Simulation summary

Compound & Symmetry & Case & Method & Remark & ⁶¹Ni quadrupole coupling constant [MHz] \\
\hline
hexagonal La2O3 & P-3m1, trigonal & Ni-on-La substitution, charge -1, spin 1, about C3v symmetry, nucleus: Ni with 4 O at 2.00 to 2.03 Å, part of the defect and with the most spin & PBEsol on HSE06 geometries & not checked against measurements & 14.0 \\
aluminum nitride (AlN) & - & Ni-on-Al substitution, charge 0, spin 3/2, about C3v symmetry, nucleus: Ni with 4 N at 1.93 to 1.95 Å, part of the defect and with the most spin & r2SCAN on HSE06 geometries & not checked against measurements & -3.73 \\